First-principles data

Ta(NtBu)(NEt2)3 adsorbed on fluorinated monoclinic HfO2(-111), with 18.3 F per nm², coverage 0.57 per nm², intact by r2SCAN+rVV10 (remark: the surface is metastable, as it has a lower form; a bond of the surface opens) -> shortest bond from adsorbate H to surface Hf 2.25 Å, shortest bond from adsorbate N to surface Hf 2.14 Å, largest change in Ta-N bond length on adsorption 0.267 Å, largest change in C-N bond length on adsorption 0.052 Å, largest change in C-H bond length on adsorption 0.012 Å
gallium mononitride (GaN), interstitial H by DFT-HSE06 (remark: the host's gap may be too narrow) -> transition level above valence band (+1/-1) 2.84 eV, transition level below conduction band (+1/-1) 0.38 eV
monoclinic zirconium(IV) oxide, Zr-site Si neighboring O-site C, charge +4, at a 3-fold site of O, C1 symmetry, local vibrational mode: the 2nd highest of 3, mainly a stretch of O-C by DFT-r2SCAN (remark: its lab check passed, but had no case like this) -> harmonic wavenumber 1360 cm-1, harmonic wavenumber (¹³C in place of ¹²C at the defect's C) 1325 cm-1, harmonic wavenumber (¹⁸O in place of ¹⁶O at an O 1.30 Å from the defect's C) 1338 cm-1
FeB-type zirconium monosilicide, r2SCAN structure, axes b < c < a by DFT-HSE06 -> mean Fermi velocity 5.94 ×10⁵ m/s
pristine RuAl (110) facet, reacted B2H6 (split into B2H4 (on Ru) and 2 × H (on Ru)), coverage 1.00 per nm² by r2SCAN on r2SCAN+rVV10 geometries (remark: other products may be lower) -> work function with the adsorbate 4.80 eV
free-standing monolayer 1H-MoS2 with a 21.8° tilt boundary of pentagons and heptagons, with S-S bonds, in a periodic sheet of 120 atoms by r2SCAN+rVV10 (remark: the cell has a second, opposite boundary) -> highest filled level relative to the vacuum -5.43 eV, lowest empty level relative to the vacuum -5.31 eV
Si (Fd-3m), recoiling Si atom, bonded to 4 Si, 144-atom cell at 0 K, kicked along [-1 -0.48 0.9], 16° from pointing at a bonded neighbour, on a line that passes 0.7 Å from the Si atom 2.3 Å ahead by r2SCAN molecular dynamics (remark: not checked against measurements; may be too low, as the damage wasn't relaxed; from the kinematics of one head-on collision with a free atom) -> minimum Xe ion energy to give the threshold recoil (for any lasting damage) 23.6 eV, minimum electron energy to give the threshold recoil (for any lasting damage) 153 keV
gaseous CHClBr2, name: dibromochloromethane by ωB97X-D3(BJ) -> Cl-C-H angle 108 degrees
amorphous SiO2 with 4.1 OH per nm², etch step (*O)Si(OH)3 + H2O(g) → *OH + Si(OH)4(g) (H2O breaking the last Si-O back bond; once the site has reacted with 2 H2O), at the Si that starts bonded to O at 1.62, O at 1.63, O at 1.63 and O at 1.63 Å, whose 1.63 Å bond breaks, 1.45 nm² cell by HSE06-D3(BJ)//r2SCAN+rVV10 with a ωB97M-V cluster correction (remark: r2SCAN+rVV10 missed its lab check on barriers; a higher saddle may lie on the way; one patch of a glass that a learned potential made; one site of one small amorphous model; the surface is metastable, as it has a lower form) -> activation barrier (from the adsorbed state) 1.70 eV, transition-state energy (relative to the separated reactants) 1.07 eV, reverse barrier (from the adsorbed products) 1.03 eV
triclinic IrTe2 (P-1), r2SCAN structure, axes a < b < c by LAK + Boltzmann transport with a constant mean free path (remark: the same calculation in r2SCAN missed its lab check; without dispersion, so weakly bound layers or chains may lie too far apart; the mean Hall coefficient's sign depends on the scattering that is assumed; so anisotropic that a polycrystal's value can lie far from the mean) -> apparent carrier density from the size of the mean Hall coefficient at 295 K 1.96 ×10²² cm⁻³, Hall mobility at 295 K per nm of mean free path 1.09 cm²/(V s)
Ru(C(CHCH$_{3}$)CHCHCHCHCH)(CH$_{2}$CHCHCH$_{2}$) (with cyclic C(CHCH$_{3}$)CHCHCHCHCH) adsorbed on the Ru(0001) slab by rev-vdW-DF2 -> net Bader charge on the adsorbate -0.77 e, work function change on adsorption (one adsorbate per 1.59 nm²) -1.19 eV, highest harmonic wavenumber of the adsorbate 3084 cm-1
the reaction SiHI* → SiI* + H* on Mo(321) by harmonic transition-state theory on r2SCAN+rVV10//rev-vdW-DF2 (remark: the same calculation in rev-vdW-DF2 missed its lab check on barriers) -> log10 of the forward rate constant in s⁻¹ (200 °C) 13.0, log10 of the forward rate constant in s⁻¹ (300 °C) 13.1, log10 of the forward rate constant in s⁻¹ (400 °C) 13.1, log10 of the backward rate constant in s⁻¹ (300 °C, per site at unit coverages) 8.8